First-principles data

- Al₂O₃(0001) slab (P3₁21), film thickness 11.0 Å: r2SCAN meta-GGA ionization energy 7.34 eV
- W₃S₄Se₂ (Cm), 2D sheet, number of layers: 2: DFT (PBE) (remark: doubtful) ionization energy 5.60 eV
- In2GaAs3 (P3m1), (11-20) surface, 8.4 Å film: PBE+D3(BJ) ionization energy 4.80 eV
- MoSeTe (P6₃mc), 2D sheet, number of layers: 2: DFT-LDA (remark: doubtful) ionization energy 5.71 eV
- Cd₂PCl(11-20) slab (P3m1), film thickness 8.6 Å: HSE06 hybrid DFT ionization energy 5.73 eV
- Cd₂SbPS₆, 2D sheet: DFT (PBE) (remark: doubtful) ionization energy 6.22 eV
- GeTe, 2D sheet: PW91 ionization energy 4.31 eV
- Be₃ZnSTeSe₂(010) slab (Cm), film thickness 11.4 Å: DFT-LDA ionization energy 6.04 eV
- thenardite (Na₂SO₄) (Fddd), (001) face, film thickness 6.2 Å: WC ionization energy 6.86 eV
- CdMgTe₂(11-20) slab (P3m1), film thickness 11.4 Å: r2SCAN meta-GGA ionization energy 5.85 eV
- In2AlSb3 (I-4m2), (100) surface, 9.2 Å film: r2SCAN meta-GGA ionization energy 4.86 eV
- CaF2 (Fm-3m), (111) surface, 12.6 Å film: DFT (PBE) ionization energy 8.03 eV; vs lab value: CaF2 (Fm-3m): ionisation energy 11.96 eV (printed as work function, Fermi energy plus half the gap)